First-principles data

We ran r2SCAN+rVV10 on an isolated Y adatom on Ru(10-10) (remark: this method missed its lab check on barriers; the program warned about an electronic state; the slab's magnetism may be an artefact) and found that its hopping diffusion barrier along the second easiest direction is 1.200 eV.